We ran PBEsol on CdZn3S4 (space group P-43m) and found that its cell volume per atom is 21 Å^3/atom.
We ran PET-OMat-S+D3(BJ) (machine-learned potential) on ordered Hf0.25Zr0.75S0.25Se1.75 (space group P3m1, no. 156) and found that its softest optical mode frequency at q = 0 (negative if unstable) is 20.33 1/cm.
We ran HSE06 on GeSi5 (space group P3m1) and found that its calculated energy gap is 1.2 eV.
When Ga3Al3N4As2 (space group Pmm2) is calculated with PBEsol, the N(E) within ~0.4 eV of EF is 0.148 states/eV per atom.